DFT results

With ωB97M-V//ωB97X-D3(BJ), we obtain for H⁺ fragment ion production via e⁻ + RhH(CO)3 → Rh(CO)3 + H⁺ + 2e⁻ in the gas phase (remark: not checked against measurements) a thermochemical threshold energy at 0 K of 16.51 eV. Calculations on the reaction N-H* + SiMe3(NMe2) → N-SiMe3* + HNMe2 (SiMe3(NMe2) = (dimethylamino)trimethylsilane) on monoclinic HfO2(001) after amination to coverages of 3.8 nm⁻² bridging NH2 and 3.8 nm⁻² bridging OH (1.06 nm² supercell, gas pressure 10 Pa) with transition-state theory on ωB97M-V//r2SCAN+rVV10 (remark: not checked against measurements; the slab has a lower form) yield a Arrhenius activation energy of desorption of the gaseous product (250 °C) of 0.32 eV and a log10 of the rate constant of desorption of the gaseous product in s⁻¹ (250 °C) of 12.6. With LDA, we obtain for Y-substituted wurtzite GaN (33.3% cation-site substitution) (zero stress, one Ga32Y16N48 special quasirandom structure (SQS)) (remark: the same calculation in r2SCAN+rVV10 missed its lab check) an optical permittivity perpendicular to c of 6.48 and an optical permittivity along c of 6.52. Calculations on the reaction Al(CH3CH(CH2)CH3)3F* → Al(CH3CH(CH2)CH3)2F* + CH3CH(CH2)CH3* on Al/Rh-terminated RhAl(110) with harmonic transition-state theory on RPBE//rev-vdW-DF2 yield a log10 of the forward rate constant in s⁻¹ (200 °C) of 6.2, a log10 of the forward rate constant in s⁻¹ (300 °C) of 7.5, a log10 of the forward rate constant in s⁻¹ (400 °C) of 8.4 and a log10 of the backward rate constant in s⁻¹ (300 °C, per site at unit coverages) of 1.1. Calculations on the 180° domain wall on the (10-10) plane in wurtzite Al0.667Zn0.167Hf0.167N (zigzag-type IDB*, one random solid-solution snapshot, N = 216 sites) with r2SCAN+rVV10 (remark: not checked against measurements) yield a wall energy of 193 mJ/m² and a mean barrier for the wall to move one step, held flat of 328 mJ/m². Calculations on gaseous Mo(OH)Cl5 with ωB97X-D3(BJ) yield a dipole moment of 1.79 D. With PBEsol ΔSCF on r2SCAN+rVV10 geometries, we obtain for a Ta atom (bonded to 5 N) of intact adsorbed Ta(NMe2)5 on bare Si(100) p(2×2) surface with tilted dimers (areal coverage of 0.85 per square nanometer) (remark: not checked against measurements; partly dissociated, with a bond stretched by over 18%; at best metastable, as a reacted form is lower; less sure, as electrons probably drifted into a level that the hole pulls down; less sure for a transition metal in a compound) a core-level Ta 4f7/2 binding-energy shift (relative to Ta bonded to 5 N in gaseous Ta(NMe2)5) of 1.34 eV. Calculations on the sublimation 1/2 La2(C4H14NSi2)6(s) → LaC12H42N3Si6(g) (C4H14NSi2 has SMILES C[SiH](C)[N-][SiH](C)C) (molecular solid, P-1, 2 f.u. per primitive cell) with rev-vdW-DF2 (remark: this method missed its lab check on differences between like compounds; this functional's sublimation energies depend on the pseudopotentials) yield a static sublimation energy (no vibrations) of 177.2 kJ/mol and a sublimation enthalpy at 298 K of 170.4 kJ/mol. Calculations on the gas-phase ion-pair formation e⁻ + GeMe2Et → GeMeEt⁺ + CH3⁻ + e⁻ with ωB97M-V//ωB97X-D3(BJ) (remark: not checked against measurements) yield a thermochemical threshold energy at 0 K of 9.65 eV. With optB88-vdW//rev-vdW-DF2, we obtain for SiHI2 adsorbed on Mo(111) (remark: the same calculation in rev-vdW-DF2 missed its lab check; some starts fell apart, so it may be short-lived) a formation energy (against HI(g), SiH4(g) and H2(g)) of -4.32 eV. Calculations on an O vacancy with added F near the interface of amorphous Al2O3 on β-Ga2O3(-201) (within non-crystalline Al2O3, 1.1 Å from interface no. 1) with HSE06 (remark: one site in one model; a lower structure may be missing; not checked against measurements) yield a passivation reaction energy (negative if exothermic) exchanging atoms with F2 molecules (Fermi level at mid-gap of β-Ga2O3) of -4.67 eV and a passivation reaction energy (negative if exothermic) from HF, releasing 1/2 H2 (Fermi level at mid-gap of β-Ga2O3) of -1.76 eV. With rev-vdW-DF2, we obtain for CH3NC(CH3)(O)NCH2 adsorbed on Co(0001) (remark: this method missed its lab check) a formation energy (against CH4(g), NH3(g), H2O(g) and H2(g)) of 4.49 eV. Calculations on a Ga atom (with a share of the trapped electrons; neighbours O at 1.86, 1.99, 2.03 and 2.07 Å; nearest metal Ga at 2.61 Å; 1.84 Å from the defect) at an O vacancy (charge 0; the missing O was bonded to 3 Ga; nearest metals Ga at 1.6 Å, Ga at 1.8 Å, Ga at 2.4 Å, Zn at 2.7 Å and Ga at 3.5 Å) in In-Ga-Zn oxide (amorphous, 1:2:1 metal atomic ratio) with HSE06 on r2SCAN geometries (remark: such values missed their lab check; a learned potential made the glass) yield a quadrupole coupling C_Q of ⁷¹Ga of 20.6 MHz and a field-gradient asymmetry η of 0.82. Calculations on the wet-etch step in which liquid water breaks the Si-C bond of Si(OH)F2-CH2SiH3 (cluster model for SiC or SiCO) (3 additional explicit water molecules, pure water, associative mechanism) with ωB97M-V/SMD//B3LYP-D4 (remark: this method missed its lab check) yield a gas-phase electronic part of the Gibbs energy barrier at 25 °C of 155.4 kJ/mol, a continuum solvation part of the Gibbs energy barrier at 25 °C of -42.1 kJ/mol, a zero-point part of the Gibbs energy barrier at 25 °C of 0.0 kJ/mol, a thermal enthalpy part of the Gibbs energy barrier at 25 °C of -2.0 kJ/mol and an entropic (-TΔS) part of the Gibbs energy barrier at 25 °C of 48.8 kJ/mol. With PBEsol, we obtain for F at the Rh(111)/3C-SiC(111) coincidence interface with Si-terminated SiC (A = 0.75 nm² per solute, coincidence lattice of 4:3 surface meshes, azimuthal rotation 30°, SiC strained by 0.7% and 0.7%) (remark: not checked against measurements; an idealized interface, with no sites tried inside the SiC) a segregation energy from a substitutional site in bulk Rh (negative if bound) (most stable site) of -2.12 eV. Calculations on a 5-layer stack of MoS2 in AbA BcB CbC AcA CbC stacking (stacking listed bottom to top, anions in uppercase) with rev-vdW-DF2 (remark: not checked against measurements) yield a spacing between the facing atomic planes of layers 1 and 2 (from the bottom) of 3.018 Å, a spacing between the facing atomic planes of layers 2 and 3 (from the bottom) of 3.040 Å, a spacing between the facing atomic planes of layers 3 and 4 (from the bottom) of 3.018 Å and a spacing between the facing atomic planes of layers 4 and 5 (from the bottom) of 3.019 Å. Calculations on a surface Ti atom (bonded to 4 O, and to F of the adsorbate; 0.8 Å below the adsorbate-free surface's top heavy atom) beside reacted MoF6 (split into F5Mo (on O and Ti) and F (on Ti)) on bare anatase-phase TiO2 (101) substrate (areal coverage of 0.86 per square nanometer) with r2SCAN ΔSCF on r2SCAN+rVV10 geometries (remark: its lab check passed, but had no case like this; its calibration, in a metal, may not carry over; other products may be lower; less sure, as electrons probably drifted into a level that the hole pulls down; less sure for a transition metal in a compound) yield a core-level Ti 2p3/2 binding energy (from the vacuum level of the adsorbate-free surface, calibrated to one measured line) of 463.55 eV. Calculations on a near-interface carbon interstitial in SiO2/4H-SiC(11-20) (a-SiO2, distance to interface 1 = 2.2 Å, q = +2: bonds to 1 O + 1 Si, q = -2: bonds to 1 O + 2 Si) with HISS (remark: one site in one model; includes a wider rearrangement of the stack; the same calculation in HSE06 missed its lab check) yield an effective correlation energy U (charge 0) of 3.35 eV. With r2SCAN-D4/SMD//B3LYP-D4, we obtain for Si–Si bond breaking by HF attack on Si(OH)3-SiH3 in water (cluster model for Si) (2 extra explicit H2O, [etchant] = 1 M, associative pathway) (remark: this method missed its lab check) a Gibbs energy barrier at 25 °C (largest rise from the reactants or any minimum reached first) of 77.2 kJ/mol and a log10 of the Eyring rate per bond in s⁻¹ (25 °C, 1 mol/L of etchant) of -0.7. Calculations on an ordered monolayer of the thiol C18H38S (R-SH → RS* + H*, R = octadecyl, H* on a surface anion) on clean AlN(10-10) (3.24 molecules/nm², 1 per cell) with r2SCAN+rVV10 on rev-vdW-DF2 geometries (remark: not checked against measurements) yield a reaction energy per molecule (from the uncoated surface and the gas, negative if favourable) of -4.52 eV. Calculations on the gas-phase ion-pair formation e⁻ + Ru(EtCp)Me → Ru(EtCp)⁺ + CH3⁻ + e⁻ with r2SCAN-D4//ωB97X-D3(BJ) (remark: not checked against measurements) yield a thermochemical threshold energy at 0 K of 8.59 eV. Calculations on the reaction O-H* + HfCl4 → O-HfCl3* + HCl at a full inhibitor layer of bis(dimethylamino)dimethylsilane (bound by SiMe2(NMe2)2 + H* → SiC4H12N* + C2H7N; 3.1 per nm²), less one molecule per cell, on a-Ta2O5 with an OH site density of 4.7 sites/nm² (1.27 nm² supercell) with r2SCAN+rVV10 (remark: not checked against measurements; one patch of a glass that a learned potential made; other bonds change too; the slab has a lower form) yield a transition-state energy (relative to the separated reactants) of -0.32 eV, a shift of the transition-state energy by the inhibitor (inhibited less uninhibited surface, each at its best site) of 1.05 eV and a reaction energy (from the separated reactants to the separated products) of -0.20 eV. Calculations on the gas-phase reaction Al(CH3CH(CH2)CH3)2(CH3O) → Al(CH3CH(CH2)CH3)(CH3O) + CH3CH(CH2)CH3 with RPBE//PBE0-D3(BJ) (remark: not checked against measurements) yield a reaction enthalpy at 298 K of 262.0 kJ/mol. Calculations on RuO(chd) adsorbed on Ru(10-15) (chd: 1,3-cyclohexadiene) with rev-vdW-DF2 yield a shortest bond from adsorbate Ru to surface Ru of 2.48 Å, a shortest bond from adsorbate C to surface Ru of 2.12 Å, a shortest bond from adsorbate H to surface Ru of 1.95 Å, a shortest bond from adsorbate O to surface Ru of 2.05 Å, a longest Ru-C bond length within the adsorbate of 2.39 Å and a longest C-C bond length within the adsorbate of 1.53 Å. Calculations on the gas-phase reaction Se(SiMe3)2 + H2O → Se(SiMe3)(OH) + SiHMe3 with transition-state theory on ωB97M-V//PBE0-D3(BJ) (remark: not checked against measurements; the barrier from the reactants' complex may be much higher) yield a log10 of the rate per molecule in s⁻¹ under 100 Pa of the co-reactant (200 °C) of -41.0, a log10 of the rate per molecule in s⁻¹ under 100 Pa of the co-reactant (300 °C) of -33.2 and a log10 of the rate per molecule in s⁻¹ under 100 Pa of the co-reactant (400 °C) of -27.8. Calculations on F_O in amorphous In-Zn oxide (In:Zn = 1:1) (O site with initial bond lengths O–Zn 1.93, 1.95, 2.18 Å and O–In 2.05 Å, Fermi level at the CBM, chemical potentials from ½F2 and ½O2) with HSE06 (remark: a learned potential made the glass; not checked against measurements; one site in one model; includes a lasting rearrangement of the glass) yield a formation energy (charge -1) of 3.57 eV. With r2SCAN, we obtain for an In atom (with a share of the trapped electrons; neighbours O at 2.12, 2.14 and 2.34 Å; nearest metal Zn at 2.82 Å; 1.46 Å from the defect) at an O vacancy (charge 0; the missing O was bonded to 2 In and 2 Zn; nearest metals In at 1.5 Å, Zn at 2.3 Å, In at 2.3 Å, Zn at 3.3 Å and Ga at 3.4 Å) in InGaZnO4 in a low-density amorphous state at 5.24 g/cm³ (remark: such values missed their lab check, which had only other elements; a learned potential made the glass) a quadrupole coupling C_Q of ¹¹⁵In of 400 MHz and a field-gradient asymmetry η of 0.64. With PBE0-D3(BJ)/SMD//B3LYP-D4, we obtain for the aqueous cleavage of the Ga-O bond of Ga(OH)2(H2O)-OSi(OH)3 (a cluster model of a silicate of Ga) by acid hydrolysis with H3O⁺ (hydrolysis reaction, 3 additional explicit waters, etchant concentration 1 mol/L) (remark: this method missed its lab check; the metal has fewer neighbors than in many solids, so may react far more easily than its film; the metal may hold too few waters; ωB97M-V's barriers on metals are below measured ones; forms with a further bridge, which can be much lower, were left out) a Gibbs energy barrier at 25 °C (largest rise from the reactants or any minimum reached first) of 33.9 kJ/mol and a log10 of the Eyring rate per bond in s⁻¹ (25 °C, 1 mol/L of etchant) of 6.9. Calculations on F on O's site in a stack of monoclinic HfO2(010) between TiN(001) electrodes with 7.5 more O per nm² (7.4 Å from the electrode's outer plane at interface 1, in the monoclinic HfO2, at a site bonded to 3 Hf, 9.4×10¹³ per cm²) with LAK (remark: one site in one model) yield a charge state at the electrode's Fermi level of 1 e, a number of Bader electrons that the electrode gains from the defect of 0.37 and a Bader charge of the F atom of -0.82 e. With CCSD(T)//ωB97X-D3(BJ), we obtain for dissociative electron attachment to gas-phase RhS producing Rh⁻ and S (remark: not checked against measurements; some of this molecule's thresholds have a large triples correction; an atom's spin-orbit lowering may be too small) a thermochemical threshold energy at 0 K of 2.41 eV. Calculations on the aluminum–aluminum complex (Al_Hf–Al_Zr) in hafnium zirconate (HfZrO4) in Pc (polar orthorhombic phase, Hf and Zr in alternate (001) planes, charge -2, atom: Al with 6 O at 1.90 to 2.11 Å, part of the defect) with r2SCAN ΔSCF (remark: such values missed their lab check, which had only other elements) yield a core-level Al 2p binding-energy shift (relative to Al on Hf's site at charge -1) of -0.21 eV, an initial-state part of the Al 2p shift (relative to Al on Hf's site at charge -1) of -0.23 eV and a final-state (screening) part of the Al 2p shift (relative to Al on Hf's site at charge -1) of 0.02 eV. Calculations on an O atom (bonded to 1 In and 2 Zn; 3.84 Å from the defect) at interstitial H (charge -1; as a hydroxyl; nearest metals Zn at 2.2 Å, In at 2.5 Å, In at 2.7 Å, Ga at 3.3 Å and Ga at 3.3 Å) in In-Ga-Zn oxide (amorphous, 3:1:2 metal atomic ratio) with HSE06 on r2SCAN geometries (remark: such values missed their lab check; a learned potential made the glass; the structure isn't a minimum in HSE06; it may ionize in a larger cell; metals trap two of the electrons, and in HSE06 such forms are almost never as stable as charge +1; includes a lasting rearrangement of the glass) yield a quadrupole coupling C_Q of ¹⁷O of 2.52 MHz.